We ran r2SCAN, from the Fermi surface on TiMnGe (space group Pnma) and found that its ⟨ω_p⟩ is 1.03 eV.
We ran r2SCAN, from the Fermi surface on tetragonal NbNi2Si2 (space group I4/mmm) and found that its ⟨ω_p⟩ is 3.70 eV.
We ran r2SCAN, from the Fermi surface on trigonal Nb4BCS2 (space group P-3m1) and found that its ⟨ω_p⟩ is 4.70 eV.
We ran r2SCAN, from the Fermi surface on cubic PdBe (space group P213) and found that its ⟨ω_p⟩ is 4.65 eV.
We ran r2SCAN+rVV10, from the Fermi surface on monoclinic Ba2SrCrN3 (space group P21/m) and found that its ⟨ω_p⟩ is 1.27 eV.
We ran r2SCAN, from the Fermi surface on hexagonal FeRuOs4 (space group P-6m2) and found that its ⟨ω_p⟩ is 5.35 eV.
We ran r2SCAN, from the Fermi surface on rhombohedral La2NH (space group R-3m) and found that its ⟨ω_p⟩ is 3.12 eV.
When hexagonal Zr7Rh3 (space group P63mc) is calculated with r2SCAN, from the Fermi surface, the ⟨ω_p⟩ is 1.74 eV.